Compound & Symmetry & Method & Result \\
\hline
Rb$_{2}$(N$_{3}$)I & P4/mbm, tetragonal & r²SCAN+rVV10 & n-type DOS effective mass 0.92 m_0; N$_{c}$ at 300 K 2.2e+19 cm^-3; spacing of the two lowest CBs 0.12 eV; effective mass of holes 2.7 m_0; DOS effective mass m*$_{DOS}$ (holes) 7.6 m_0; effective DOS N$_{v}$ (T = 300 K) 5.3e+20 cm^-3 \\
Cs2TcOBr5 & I4mm & r²SCAN+rVV10 & n-type DOS effective mass 10 m_0; N$_{c}$ at 300 K 8.1e+20 cm^-3; spacing of the two lowest CBs 0.00 eV; effective mass of holes 2.8 m_0; DOS effective mass m*$_{DOS}$ (holes) 5.9 m_0; effective DOS N$_{v}$ (T = 300 K) 3.6e+20 cm^-3 \\
Cs2SiH5F & I4mm & r2SCAN meta-GGA & n-type DOS effective mass 0.56 m_0; N$_{c}$ at 300 K 1.1e+19 cm^-3; spacing of the two lowest CBs 2.29 eV; effective mass of holes 2.9 m_0; DOS effective mass m*$_{DOS}$ (holes) 2.6 m_0; effective DOS N$_{v}$ (T = 300 K) 1e+20 cm^-3 \\
Na2NpTiO6 & P4mm & r2SCAN meta-GGA & n-type DOS effective mass 3.4 m_0; N$_{c}$ at 300 K 1.6e+20 cm^-3; energy difference from the first conduction band to the next with the same spin 0.15 eV; DOS effective mass m*$_{DOS}$ (holes) 37 m_0; effective DOS N$_{v}$ (T = 300 K) 5.7e+21 cm^-3; energy offset ΔE to the next same-spin valence band 0.42 eV \\
CuInSnSe$_{4}$ & I$\bar{4}$, tetragonal & r²SCAN+rVV10 & n-type DOS effective mass 0.12 m_0; N$_{c}$ at 300 K 1e+18 cm^-3; spacing of the two lowest CBs 1.31 eV; effective mass of holes 0.76 m_0; DOS effective mass m*$_{DOS}$ (holes) 1.8 m_0; effective DOS N$_{v}$ (T = 300 K) 6e+19 cm^-3 \\
C$_{10}$H$_{16}$ClCuN$_{4}$S$_{2}$ & C2/c, monoclinic & r²SCAN+rVV10 & n-type DOS effective mass 4.4 m_0; N$_{c}$ at 300 K 2.3e+20 cm^-3; spacing of the two lowest CBs 0.03 eV; effective mass of holes 31 m_0; DOS effective mass m*$_{DOS}$ (holes) 17 m_0; effective DOS N$_{v}$ (T = 300 K) 1.8e+21 cm^-3 \\
Y$_{3}$InTe$_{6}$ & Cmc2$_{1}$, orthorhombic & r²SCAN+rVV10 & n-type DOS effective mass 1.2 m_0; N$_{c}$ at 300 K 3.3e+19 cm^-3; spacing of the two lowest CBs 0.13 eV; effective mass of holes 0.46 m_0; DOS effective mass m*$_{DOS}$ (holes) 1.1 m_0; effective DOS N$_{v}$ (T = 300 K) 3.1e+19 cm^-3 \\
delafossite CuTaN$_{2}$ & - & r2SCAN meta-GGA & n-type DOS effective mass 1.5 m_0; N$_{c}$ at 300 K 4.6e+19 cm^-3; spacing of the two lowest CBs 2.44 eV; effective mass of holes 0.40 m_0; DOS effective mass m*$_{DOS}$ (holes) 0.63 m_0; effective DOS N$_{v}$ (T = 300 K) 1.3e+19 cm^-3 \\
C$_{10}$H$_{10}$F$_{3}$NO$_{7}$ & P$\bar{1}$, triclinic & r²SCAN+rVV10 & n-type DOS effective mass 15 m_0; N$_{c}$ at 300 K 1.4e+21 cm^-3; spacing of the two lowest CBs 0.00 eV; effective mass of holes 18 m_0; DOS effective mass m*$_{DOS}$ (holes) 14 m_0; effective DOS N$_{v}$ (T = 300 K) 1.3e+21 cm^-3 \\
Ra$_{2}$ThO$_{4}$ & Pbam, orthorhombic & r2SCAN meta-GGA & n-type DOS effective mass 0.50 m_0; N$_{c}$ at 300 K 9e+18 cm^-3; spacing of the two lowest CBs 0.68 eV; effective mass of holes 4.7 m_0; DOS effective mass m*$_{DOS}$ (holes) 9.6 m_0; effective DOS N$_{v}$ (T = 300 K) 7.5e+20 cm^-3 \\
Ca2CdBiSb & Cmc21 & r²SCAN+rVV10 & n-type DOS effective mass 0.52 m_0; N$_{c}$ at 300 K 9.5e+18 cm^-3; spacing of the two lowest CBs 0.30 eV; effective mass of holes 0.19 m_0; DOS effective mass m*$_{DOS}$ (holes) 0.25 m_0; effective DOS N$_{v}$ (T = 300 K) 3.2e+18 cm^-3 \\
Co$_{3}$OF$_{5}$ & P2$_{1}$, monoclinic & r²SCAN+U & n-type DOS effective mass 28 m_0; N$_{c}$ at 300 K 3.7e+21 cm^-3; energy difference from the first conduction band to the next with the same spin 0.18 eV; effective mass of holes 31 m_0; DOS effective mass m*$_{DOS}$ (holes) 21 m_0; effective DOS N$_{v}$ (T = 300 K) 2.4e+21 cm^-3 \\